First-principles data

| Crystal | Case | Method | Result |
|---|---|---|---|
| (La,Ga):Hf<sub>0.5</sub>Zr<sub>0.5</sub>O<sub>2</sub>, tetragonal P42/nmc, 6.25% La plus 6.25% Ga cation-site substitution with compensating vacancies on 3.12% of O sites | fully relaxed Hf<sub>14</sub>Zr<sub>14</sub>La<sub>2</sub>Ga<sub>2</sub>O<sub>62</sub> supercell, one special quasi-random structure | r2SCAN+rVV10 | mean net Bader charge of La 2.16 e; mean net Bader charge of Hf 2.73 e; mean net Bader charge of Zr 2.68 e; mean net Bader charge of Ga 1.99 e; mean net Bader charge of O -1.36 e |
| non-polar orthorhombic (Pbcn) HfO2 with La on 12.5% of the cation sites and Ta on 12.5% of the cation sites | stress-free, one quasi-random Hf24La4Ta4O64 cell | r2SCAN+rVV10 | mean net Bader charge of La 2.17 e; mean net Bader charge of Hf 2.73 e; mean net Bader charge of Ta 3.02 e; mean net Bader charge of O -1.35 e |